Computed values

Cs₂Ru(NO)(C₂O₄)Cl₃ [P1̄, No. 2] was studied in DFT-r2SCAN, where its electron mass (at 7° from a) equals 4.8 m_e and its electron mass (at 7° from the normal to the ac plane) equals 16 m_e. Cu5AgAu6 [Immm] was studied in DFT-r2SCAN, where its volume equals 15.0 Å³/atom. Within DFT-r2SCAN, SrPdPt2Ga2 [P-3m1] is found to have a resistivity times mean free path along worst axis of 22.2 ×10⁻¹⁶ Ω m². intermetallic MnPd₄Al [Cmmm, No. 65] was studied in DFT-r2SCAN, where its bulk modulus equals 161 GPa. Within r²SCAN+U, Rb3PuO4(OH)2·H2O [P21/c] is found to have a sizes of spin moments (with spin-orbit coupling, Pu) of 0.94 μB and a net spin moment (with spin-orbit coupling) of 0.96 μB per formula unit. Rb2PuBr6 [P4/mnc] was studied in r²SCAN+rVV10 shifted to the HSE06 gap, where its calculated onset above band gap equals 0.21 eV, its onset of direct absorption at 10 per μm equals 3.28 eV, its direct absorption at 589 nm equals 0.00 per μm and its efficiency of an ideal solar cell 0.5 μm thick by direct absorption equals 13.6 %. Within DFT-HSE06, cesium thulium manganese chloride (CsTmMnCl₆) [P312, No. 149] (remark: 4f levels left out) is found to have a calculated least direct gap of 5.65 eV. Experimentally, SrHfO3 (orthorhombic perovskite, Pnma) has a longitudinal speed of sound of 6118 m/s, or 6.118 km/s (ceramic, 298 K, 91% dense, ultrasonic pulse-echo), a transverse speed of sound of 3531 m/s (ceramic, 298 K, 91% dense, ultrasonic pulse-echo) and a Debye temperature of 490 K (ceramic, from elastic constants, 91% dense, ultrasonic pulse-echo). Within DFT-r2SCAN, strontium hafnium oxide (SrHfO₃) [Imma, No. 74] is found to have a bulk over shear modulus of 1.87, a longitudinal sound speed of 6.13 km/s, a transverse sound speed of 3.42 km/s, a mean sound speed of 3.81 km/s, a Debye temperature of 475 K and a minimum lattice thermal conductivity of 1.3 W/(m K). Within r²SCAN+rVV10, C2H8N6NiS2 [P21/c] is found to have a formation energy of -0.13 eV/atom. Within DFT-r2SCAN, intermetallic Ni₇Sn [Fm3̄m, No. 225] is found to have a field gradient Vzz (Sn) of 0.00 ×10²¹ V/m². Within DFT-r2SCAN, TiNbSn [Cmcm] is found to have a quadrupole coupling size (Nb) of 46.4 MHz, a highest NQR line (Nb) of 7.74 MHz, a field gradient Vzz (Sn) of 5.16 ×10²¹ V/m² and a field gradient's asymmetry (Sn) of 0.70. Within DFT-HSE06, neodymium molybdenum oxide (Nd₃MoO₇) [P2₁2₁2₁, No. 19] (remark: 4f moments left out) is found to have a sizes of the largest moments within atomic spheres (Mo) of 0.47 μB. Within DFT-r2SCAN, AgGaSiS4 [I-4] is found to have a shear modulus of 19.9 GPa, a Young's modulus of 51.9 GPa, a Poisson ratio of 0.30, a density of 3.58 g/cm³, a hydrostatic bulk modulus of 43.5 GPa and a universal anisotropy index of 0.97. rubidium nickel uranium sulfide (RbNiU₂S₄) [Cmcm, No. 63] was studied in DFT-r2SCAN, where its formation energy equals -1.59 eV/atom. BaCu₂SnSe₃S [P1, No. 1] was studied in r²SCAN+rVV10, where its electron effective mass equals 0.27 m_e. Sr2Ca3Au2 [C2/m] was studied in DFT-r2SCAN, where its mean Bader basin volume (Sr) equals 27.6 Å³, its mean Bader basin volume (Ca) equals 26.0 Å³ and its mean Bader basin volume (Au) equals 54.9 Å³. intermetallic V₈Ga [Fmmm, No. 69] was studied in DFT-r2SCAN, where its field gradient Vzz (Ga) equals -0.54 ×10²¹ V/m², its field gradient's asymmetry (Ga) equals 0.59, its quadrupole coupling size (Ga) equals 2.22 MHz and its highest NQR line (Ga) equals 1.17 MHz. Within DFT-r2SCAN, intermetallic Sc₄PdIn₁₂ [Im3̄m, No. 229] is found to have a reflectance (450 nm) of 60 %, a reflectance (550 nm) of 63 %, a reflectance (633 nm) of 63 % and a reflectance (650 nm) of 64 %. NaRhF6 [C2/m] was studied in DFT-r2SCAN, where its formation energy equals -2.00 eV/atom. Cu₃(AsF₆)F₆ [Im3̄m, No. 229] was studied in DFT-r2SCAN, where its volume equals 13.7 Å³/atom. Ca2FeAsO6 [P4mm] was studied in r²SCAN+U, where its electron mass (in the ab plane) equals 6.2 m_e and its electron mass (along c) equals 7.3 m_e. La₂NiRuB₂N₂ [P4̄m2, No. 115] was studied in DFT-r2SCAN, where its unscreened plasma energy of free electrons equals 3.57 eV, its least unscreened plasma energy over polarisations equals 3.20 eV, its lowest plasmon equals 12.77 eV, its sunlight absorbed by an opaque piece equals 54 %, its daylight through a 10 nm film equals 29 % and its width of hyperbolic range equals 0.00 eV. Within DFT-r2SCAN, CsSc2F7 [Cmmm] is found to have a distance to the next valence band of 0.11 eV. Within DFT-r2SCAN, sodium lead indium oxide (Na₃PbIn₃O₈) [R3̄m, No. 166] is found to have an energy above hull of 36 meV/atom, a cohesive energy of 4.08 eV/atom, a density of 6.14 g/cm³ and a formation energy with spin-orbit coupling of -1.664 eV/atom.